- cubic CaCo2O4 [Fd-3m, No. 227]: GGA-PBEsol theoretical electronic band gap 0.90 eV